Computed values

Al3PdRh2 [P4/mmm], Ni atom occupying a Pd lattice site (Ni_{Pd}), 1/4 substitution
functional: HSE06
DOS within ~0.4 eV of EF: 0.262 states/eV per atom

AlPd8Fe2 [C2/m]
functional: GAM
total magnetic moment per atom: 0.7 μ_B/atom